Calculated properties

[MS2] Pt2B in Pnnm (remark: doubtful: it includes the strain energy of another functional's geometry): formation energy = -0.1 eV per atom
[r2SCAN] Bi4Pb2ZnMg in P4/mmm, No. 123, 2 + 2 superlattice (remark: doubtful: it includes the strain energy of another functional's geometry): formation energy = 0.1 eV per atom
[MS2] Ir2Co2SiGe in P4mm, 1 + 1 superlattice (remark: doubtful: the cells may be in different spin or electronic states, so their differences needn't come from the stated change): magnetic moment = 0.5 μB per atom
[LDA] CuGeAsS in R3m, No. 160: density of states within about 0.4 eV of the Fermi level = 0.106 states/eV per atom